{"compound": "pristine NiAl (110) facet", "system": "intact adsorbed CH2, coverage 1.08 per nm²", "method": "r2SCAN on r2SCAN+rVV10 geometries", "post-adsorption work function φ [eV]": 4.57}
{"compound": "bare Ru(0001)", "system": "reacted SF6 (split into F3S (on Ru) and 3 × F (on Ru)), coverage 0.99 per nm²", "method": "r2SCAN on r2SCAN+rVV10 geometries", "remark": "other products may be lower", "post-adsorption work function φ [eV]": 5.38}
{"compound": "bare RuAl(110)", "system": "intact adsorbed MeOH, coverage 1.00 per nm²", "method": "r2SCAN on r2SCAN+rVV10 geometries", "post-adsorption work function φ [eV]": 3.97}
{"compound": "clean W(110) surface", "system": "adsorbed product of the step SiH4 → SiH3* + H*, coverage 0.88 per nm²", "method": "r2SCAN on r2SCAN+rVV10 geometries", "remark": "the product may have lower forms", "post-adsorption work function φ [eV]": 4.75}
{"compound": "bare TiN(100)", "system": "intact adsorbed 3-hexyne, coverage 0.86 per nm²", "method": "r2SCAN on r2SCAN+rVV10 geometries", "remark": "a bond of the surface opens", "post-adsorption work function φ [eV]": 2.91}
{"compound": "bare NiSi(010), in the setting Pnma, whose b is the shortest axis", "system": "intact adsorbed SiMe3Cl, coverage 0.89 per nm²", "method": "r2SCAN on r2SCAN+rVV10 geometries", "remark": "the thin slab distorts; the surface is metastable, as it has a lower form; at best metastable, as a reacted form is lower", "post-adsorption work function φ [eV]": 3.77}
{"compound": "clean CoSi2(111) surface with Si–Co–Si trilayer termination", "system": "intact adsorbed COS, coverage 0.91 per nm²", "method": "r2SCAN on r2SCAN+rVV10 geometries", "remark": "at best metastable, as a reacted form is lower", "post-adsorption work function φ [eV]": 5.20}
{"compound": "clean Cu(111) surface", "system": "intact adsorbed GaEt3, coverage 1.14 per nm²", "method": "r2SCAN on r2SCAN+rVV10 geometries", "post-adsorption work function φ [eV]": 4.37}
{"compound": "clean Mo(110) surface", "system": "intact adsorbed EtCOOH, coverage 0.89 per nm²", "method": "r2SCAN on r2SCAN+rVV10 geometries", "post-adsorption work function φ [eV]": 3.92}
{"compound": "bare Ir(111)", "system": "adsorbed product of the step AlCl3 → AlCl2* + Cl*, coverage 0.98 per nm²", "method": "r2SCAN on r2SCAN+rVV10 geometries", "remark": "the product may have lower forms", "post-adsorption work function φ [eV]": 5.71}
{"compound": "clean Rh(111) surface", "system": "reacted SF6 (split into F3S (on Rh) and 3 × F (on Rh)), coverage 1.01 per nm²", "method": "r2SCAN on r2SCAN+rVV10 geometries", "remark": "other products may be lower", "post-adsorption work function φ [eV]": 5.68}